Calculated properties

Task: estimate the MACE-MPA-0 (machine-learned potential) result for a neutral Cs vacancy in CsUTiTe5 [Pmma] (32-atom cell, from the pure elements).
Answer: formation energy 2.4 eV

Q: What does r2SCAN give for the (100) face of Ga2Ti5Zn [#139] (film 7.9 angstroms in thickness)?
A: The work function is 4.0 eV.

Q: What does r2SCAN give for Ge3LaNi [#107]?
A: The formation energy is -0.6 eV/atom.

Q: What does HSEsol give for the (110) face of Au2Y3Zn [#123] (film 5.0 angstroms in thickness)?
A: The work function is 3.5 eV.

Task: estimate the BEEF-vdW result for a neutral titanium vacancy (V_Ti) in CoTi [#62] (32-atom supercell).
Answer: density of states within about 0.4 eV of the Fermi level 0.930 states/eV per atom

Q: What does HSE06 give for silicon incorporated on the arsenic sublattice (Si_As) (site 1 of 2) in AsCaSe3 [#1] (substitution level 1/6) (remark: doubtful: it includes the strain energy of another functional's geometry)?
A: The substitution energy is 0.4 eV.

Q: What does r2SCAN give for Y5LuRu4Ni2 [I4/mmm]?
A: The volume is 19 Å³/atom.

Task: estimate the r2SCAN result for CdHg4SeTe4 [Imm2].
Answer: lattice constant a 4.605 Å, lattice constant b 4.607 Å, lattice constant c 32.26 Å, density 7.299 g/cm³, mean distance to the nearest neighbour 2.800 Å and shortest distance between two atoms 2.719 Å

Task: estimate the r2SCAN result for a neutral tin vacancy (V_Sn) (site 1 of 5) in Ge6Si5Sn5 [#1] (32-atom supercell).
Answer: theoretical gap between filled and empty levels 0.000 eV

Task: estimate the optPBE-vdW result for selenium incorporated on the sulfur sublattice (Se_S) in Ag2CuS4Sb [#121] (substitution level 1/16) (remark: doubtful: the average over energy may be far from the value at the Fermi level itself, and can even change the other way).
Answer: density of states within about 0.4 eV of the Fermi level 0.225 states/eV per atom

Task: estimate the PET-OMat-S (machine-learned potential) result for AlCCo2Y [#63].
Answer: volume 14 Å³/atom

Q: What does OFR2 give for PtRhRu2 [#99]?
A: The density of states within about 0.2 eV of the Fermi level is 1.112 states/eV per atom and the mean Fermi velocity is 4.769 10⁵ m/s.

Task: estimate the r2SCAN result for palladium incorporated on the nickel sublattice (Pd_Ni) (site 1 of 2) in Ni2P3Zr2 [#2] (substitution level 1/8).
Answer: lattice constant a 3.678 Å, lattice constant b 7.017 Å, lattice constant c 8.830 Å, mean distance from the doped site to its 4 nearest neighbours 2.343 Å and change in volume per atom 1.470 %

Task: estimate the PBEsol result for the (11-20) surface of Zr2TiNbN4 [P-6m2] (4.6 Å film).
Answer: work function 3.6 eV

Task: estimate the PBEsol result for the (100) face of B19 AuTi martensite (film 9.2 angstroms in thickness).
Answer: density of states within about 0.2 eV of the Fermi level 1.207 states/eV per atom, spin polarisation near the Fermi level -5.07 % and largest spin moment on one atom 0.750 μB

Q: What does HISS give for CoMo2NiSi2 [#160] (remark: doubtful: the k-mesh, or the interpolation on it, may be too coarse)?
A: The density of states within about 0.4 eV of the Fermi level is 0.614 states/eV per atom.

Task: estimate the r2SCAN result for AgS3Sb [#12].
Answer: formation energy -0.1 eV/atom

Task: estimate the MGGAC result for the (010) face of Cs2GeSeTe [#11] (film 8.8 angstroms in thickness).
Answer: electron affinity 1.9 eV

Q: What does SCAN give for a sheet of HfSe8Ti2Zr?
A: The electron affinity is 5.4 eV.

Q: What does SOGGA give for the (110) face of Mo5W4 [#139] (film 13.3 angstroms in thickness) (remark: doubtful: it includes the strain energy of another functional's geometry)?
A: The surface energy is 3.4 J/m2.

Task: estimate the SOGGA result for the (10-10) surface of Zr6SnBi2 [P-62m] (6.7 Å film) (remark: doubtful: it includes the strain energy of another functional's geometry).
Answer: surface energy 1.5 J/m2

Task: estimate the PBEsol result for a neutral lanthanum vacancy (V_La) (9-fold site) in La8Sb5Si [#82] (28 atoms per supercell, pure elements as reference).
Answer: formation energy 2.0 eV

Q: What does r2SCAN give for the (001) face of CHf2 [#227] (film 13.8 angstroms in thickness)?
A: The work function is 3.6 eV.

Q: What does r2SCAN+rVV10+SOC give for the (110) face of In2La3Zn [#123] (film 10.6 angstroms in thickness) (remark: doubtful: it includes the strain energy of another functional's geometry)?
A: The surface energy is 1.0 J/m2.